First-principles data

r²SCAN+D4+SOC predicts that neutral antisite Te on the S sublattice (site 2 of 5) in S5 Te3 Zn8 (Cm) (32-atom supercell, referenced to the pure elements) (remark: doubtful: it includes the strain energy of another functional's geometry) has an E$_f$ of 1.05 eV.
PBEsol gives a neutral Zr vacancy (11-fold site) in Zr3Pd4Sb4 (P1) (33-atom cell, from the pure elements) an E$_f$ of 2.88 eV.
r²SCAN+D3(BJ) predicts that a neutral Mg vacancy (site 2 of 4) in In2 Mg9 Sn1 (P4/mmm) (24-atom supercell, referenced to the pure elements) has an E$_f$ of 0.95 eV.
HSE06 gives neutral antisite Ca on the Au sublattice in Au3 Ca3 Mg2 (P$\bar{3}$1m) (48-atom supercell, referenced to the pure elements) (remark: doubtful: it includes the strain energy of another functional's geometry) an E$_f$ of 2.67 eV.
HSE06 predicts that neutral antisite Nb on the W sublattice in Nb1 Se8 Ti1 W2 (P$\bar{6}$m2) (36-atom supercell, referenced to the pure elements) (remark: doubtful: it includes the strain energy of another functional's geometry) has an E$_f$ of -1.09 eV.
r²SCAN predicts that a neutral Cr vacancy in Au1 Cr4 In1 S8 (F$\bar{4}$3m) (28-atom supercell, referenced to the pure elements) has an E$_f$ of 4.60 eV.
OFR2 predicts that a neutral Pt vacancy (5-fold site) in La2Pt3AgSn4 (P-4m2) (30-atom cell, from the pure elements) (remark: doubtful: it includes the strain energy of another functional's geometry) has an E$_f$ of 1.99 eV.
PBEsol predicts that a neutral Si vacancy in MoNi2Si2 (P4/mbm) (30-atom cell, from the pure elements) has an E$_f$ of 2.54 eV.
HSE06 gives a neutral Si-on-Ge antisite (site 1 of 8) in Sn7SiGe8 (P1) (32-atom cell, from the pure elements) (remark: doubtful: it includes the strain energy of another functional's geometry) an E$_f$ of 0.22 eV.
r²SCAN gives neutral O at an interstitial site in Cd5 S2 Se3 (C2) (40-atom supercell, referenced to the pure elements) an E$_f$ of 0.14 eV.
HSE06 predicts that a neutral As vacancy (next to 1 Al and 3 Ga) in Ga4Al3As7 (R3) (42-atom cell, from the pure elements) (remark: doubtful: it includes the strain energy of another functional's geometry) has an E$_f$ of 4.15 eV.
PET-OMAD-S (machine-learned potential) gives neutral antisite Mo on the Te sublattice (3-fold site) in Mo1 S4 Sn3 Te4 (Cm) (24-atom supercell, referenced to the pure elements) an E$_f$ of 1.97 eV.
HSE06 gives neutral antisite Y on the In sublattice in a sheet of I6 In1 Y1 (32-atom supercell, referenced to the pure elements) an E$_f$ of -4.28 eV.
r²SCAN predicts that a neutral Mn vacancy (site 1 of 3) in Mn5Al (Cmmm) (36-atom cell, Mn-rich) (remark: doubtful: it includes the strain energy of another functional's geometry) has an E$_f$ of 1.55 eV.
PET-OMat-S (machine-learned potential) predicts that neutral antisite Co on the Ru sublattice in Co1 Mo1 Ru1 Ti3 (P4mm) (24-atom supercell, referenced to the pure elements) has an E$_f$ of 0.73 eV.
LDA predicts that neutral antisite Sc on the La sublattice (site 1 of 2) in La3 Sc1 Te6 Y2 (C2/m) (36-atom supercell, referenced to the pure elements) (remark: doubtful: it includes the strain energy of another functional's geometry) has an E$_f$ of 1.56 eV.